Calculated properties

r2SCAN+rVV10 predicts that InMe3 adsorbed on bare tetragonal SrTiO3(001), TiO2-ended (coverage 0.83 per nm², reacted: split into InCH3 (on O) and 2 × CH3 (on Ti), 2 In-C bonds opened) (remark: the real surface's reconstruction is left out) has a net Bader charge on the adsorbate's original atoms of 0.34 e and a vacuum level shift on adsorption of 0.22 eV.